Formula	Symmetry	Case	Theory	Remark	Relative energy vs. the I41/amd polymorph [meV/atom]
orthorhombic YVO₄	Cmcm	-	PET-OMat-S (machine-learned potential)	-	67.95
LaVO4	I41/a	started as I41/a	BEEF-vdW	-	37.54
hexagonal SrSi₂	P6₃/mmc	-	PBEsol+D3(BJ)	doubtful: it includes the strain energy of another functional's geometry	46.42